First-principles data

[PBEsol] MgHF (I41md, no. 109): energy relative to the Pmn21 order = -2.370 meV/atom